Calculated properties

Calculations on trigonal ordered Hf0.5Zr0.5Se1.5Te0.5 (P3m1, trigonal) with r²SCAN+rVV10 yield a density of 6.559 g/cm³, a mean distance to the nearest neighbour of 2.715 Å, a lattice constant a of 3.821 Å, a lattice constant c of 12.70 Å and a mean distance from the Zr site to its 6 nearest neighbours of 2.700 Å.

Calculations on cubic AgLiSe (F-43m, cubic) with DFT (PBEsol) yield a density of 5.626 g/cm³, a mean distance to the nearest neighbour of 2.648 Å, a lattice constant a of 6.116 Å and a mean distance from the Se site to its 4 nearest neighbours of 2.648 Å.

With DFT (PBEsol), we obtain for tetragonal Pt5Fe4 (I4/mmm, tetragonal) a density of 16.20 g/cm³, a mean distance to the nearest neighbour of 2.615 Å, a lattice constant a of 8.038 Å, a lattice constant c of 3.805 Å and a mean distance from the Pt site to its 12 nearest neighbours of 2.697 Å.

With DFT (r2SCAN), we obtain for TaNbAsN (Pmm2) a density of 10.65 g/cm³, a mean distance to the nearest neighbour of 2.392 Å, a lattice constant a of 3.124 Å, a lattice constant b of 3.161 Å, a lattice constant c of 11.45 Å and a mean distance from the N site to its 6 nearest neighbours of 2.340 Å.

With DFT (PBEsol), we obtain for trigonal ordered Rb0.5K0.5ZnAs (P-3m1, trigonal) a density of 4.180 g/cm³, a mean distance to the nearest neighbour of 2.810 Å, a lattice constant a of 4.208 Å, a lattice constant c of 10.49 Å and a mean distance from the As site to its 3 nearest neighbours of 2.430 Å.

Calculations on SnBi3 (Pmm2) with DFT (PBEsol) yield a density of 9.757 g/cm³, a mean distance to the nearest neighbour of 3.147 Å, a lattice constant a of 4.580 Å, a lattice constant b of 6.179 Å, a lattice constant c of 4.484 Å and a mean distance from the Bi site to its first shell of neighbours of 3.193 Å.

With DFT (r2SCAN), we obtain for tetragonal Cu2Ti (P4/nmm, tetragonal) a density of 7.293 g/cm³, a mean distance to the nearest neighbour of 2.545 Å, a lattice constant a of 3.047 Å, a lattice constant c of 8.579 Å and a mean distance from the Cu site to its 12 nearest neighbours of 2.654 Å.

With DFT (r2SCAN), we obtain for tetragonal BSi2As (I-42d, tetragonal) a density of 3.631 g/cm³, a mean distance to the nearest neighbour of 2.117 Å, a lattice constant a of 5.084 Å, a lattice constant c of 10.04 Å and a mean distance from the As site to its 4 nearest neighbours of 2.389 Å.

With DFT (r2SCAN), we obtain for rhombohedral Zr2N (R-3m, rhombohedral) a density of 6.638 g/cm³, a mean distance to the nearest neighbour of 2.262 Å, a lattice constant a of 3.283 Å, a lattice constant c of 15.80 Å and a mean distance from the Zr site to its 3 nearest neighbours of 2.262 Å.

Calculations on cubic SnCu4Zr (F-43m, cubic) with DFT (r2SCAN) yield a density of 8.703 g/cm³, a mean distance to the nearest neighbour of 2.636 Å, a lattice constant a of 7.076 Å and a mean distance from the Cu site to its 6 nearest neighbours of 2.502 Å.

Calculations on hexagonal PdNbSi (P-62m, hexagonal) with DFT (r2SCAN) yield a density of 8.331 g/cm³, a mean distance to the nearest neighbour of 2.511 Å, a lattice constant a of 6.422 Å, a lattice constant c of 3.808 Å and a mean distance from the Nb site to its 11 nearest neighbours of 2.838 Å.

Calculations on monoclinic Co4Ca4BCSi2 (C2/m, monoclinic) with DFT (r2SCAN) yield a density of 3.805 g/cm³, a mean distance to the nearest neighbour of 2.121 Å, a lattice constant a of 7.132 Å, a lattice constant b of 8.961 Å, a lattice constant c of 7.126 Å and a β of the conventional cell of 114.4 °.

Calculations on tetragonal Ca2BaSiO5 (P-42m, tetragonal) with DFT (r2SCAN) yield a density of 3.956 g/cm³, a mean distance to the nearest neighbour of 2.025 Å, a lattice constant a of 5.093 Å, a lattice constant c of 5.269 Å, a mean distance from Ba to its 6 nearest neighbours of 2.585 Å and a mean distance from Ca to its 6 nearest neighbours of 2.490 Å.

Calculations on K2In2Si3GeO12 (P1) with DFT (r2SCAN) yield a density of 4.332 g/cm³, a mean distance to the nearest neighbour of 1.792 Å, a lattice constant a of 5.450 Å, a lattice constant b of 6.880 Å, a lattice constant c of 6.937 Å and a mean distance from Ge to its 4 nearest neighbours of 1.753 Å.

Calculations on CdCuSb2 (Amm2) with DFT (r2SCAN) yield a density of 6.915 g/cm³, a mean distance to the nearest neighbour of 2.708 Å, a lattice constant a of 4.574 Å, a lattice constant b of 5.261 Å, a lattice constant c of 8.372 Å and a mean distance from the Cd site to its 7 nearest neighbours of 2.850 Å.

Calculations on Co3IrGeSi3 (R3) with DFT (r2SCAN) yield a density of 9.386 g/cm³, a mean distance to the nearest neighbour of 2.340 Å, a lattice constant a of 6.379 Å, a lattice constant c of 7.922 Å and a mean distance from the Ir site to its 13 nearest neighbours of 2.619 Å.